Computed values

compound & case & method & remark & energy as two hydroxyls less that as the whole molecule [eV] \\
\hline
one incorporated water molecule, molecular or as an OH pair, in amorphous In-Zn-O with atomic ratio In:Zn = 2:1 & mean over sites beside voids & HSE06 (relaxed in HSE06) & a learned potential made the glass; not checked against measurements, and a related check on crystals missed & -0.63 \\